amorphous InGaZnO4 quenched at 270 K/ps, In atom (neighbours O at 2.01, 2.13, 2.15 and 2.20 Å; H at 1.88 Å; nearest metal Ga at 3.07 Å; 1.88 Å from the defect) at an O vacancy holding one H (charge -1; as H on metal; the missing O was bonded to 2 In and 1 Zn; nearest metals In at 1.9 Å, In at 2.0 Å, In at 2.6 Å, Ga at 3.2 Å and Ga at 3.3 Å) by HSE06 ΔSCF on r²SCAN geometries (remark: not checked against measurements; a learned potential made the glass; metals trap two of the electrons, and in HSE06 such forms are almost never as stable as charge +1; includes a lasting rearrangement of the glass; without the cell's charged background, about 0.2 eV higher per unit of positive charge) → EB(In 3d) − ⟨EB(In 3d, defect-free film)⟩ 0.06 eV